First-principles data

Sc3GaAl2N6 in Amm2 was studied in LDA (remark: doubtful: it includes the strain energy of another functional's geometry), where its enthalpy of formation equals -1.7 eV/atom.
TaZrSe4 in P2/m (on the lattice of TaPtSe4) was studied in PBEsol, where its density of states within about 0.2 eV of the Fermi energy equals 0.391 states/eV per atom.
Within PBE, WTiO4 in Cmmm (+1% uniaxial strain along [010]) is found to have a density of states within about 0.2 eV of the Fermi energy of 0.624 states/eV per atom, a strain-induced change in total energy of 1.211 meV per atom and a stress along the uniaxial loading direction (positive for tension) of 3.755 GPa.
Experiment gives ZrTiO4 (Pbcn) a refractive index of 2.2 (film, at 500 nm). Within r²SCAN, ZrTiO4 in Pmma is found to have a lowest optical-branch frequency at the BZ center (negative for an imaginary mode) of -167.3 cm-1, a one-third of the trace of the high-frequency dielectric tensor of 5.002 and a n_∞ (orientational average) of 2.236.